Calculated properties

| formula | case | theory | remark | result |
|---|---|---|---|---|
| clean Si-Co-Si trilayer-terminated CoSi$_2$(111) | Br atom (bonded to Si and Co of the surface; one of 2 alike) of reacted Br2 (split into 2 × Br (on Co and Si)), 0.91 nm⁻² coverage | RPBE ΔSCF on r2SCAN+rVV10 geometries | its lab check passed, but had no case like this; other products may be lower | binding energy of the Br 3d5/2 photoemission line (zero at the Fermi level, calibrated using one measured line) 69.02 eV |
| (0001)-oriented α-quartz (SiO$_2$) with surface fluorine at an areal density of 9.7 atoms/nm² | etch step (*O)2SiF2 + CF2(g) → (*O)SiF2-CF2-*O (CF2 inserting into the Si-O back bond), 1.44 nm² supercell | r2SCAN+rVV10 | - | d(Si–C) of the new bond in the product 1.90 Å; d(O–C) of the new bond in the product 1.36 Å |
| Ti substituting for Si at the (113) twin boundary in C54 TiSi2 | one antisite atom per 0.72 nm², with a the shortest axis and c the longest | RPBE | not checked against measurements; the fracture surfaces are metastable | Rice-Wang change in work of separation per antisite atom, with the antisite atom at its most stable site on either fracture surface (negative = embrittling) -0.25 eV |
| initially bare TiN(100), after replacing 2.8 N per nm² by 3 Cl each | 0.71 nm² cell | r2SCAN+rVV10 | a rebuilt layer, which a real surface needn't reach; from a provisional projection | average Cl–Ti ICOHP of added Cl bonded to 2 Ti -2.75 eV; avg. Cl-Ti bond order from ICOBI, added Cl on 2 Ti 0.46 |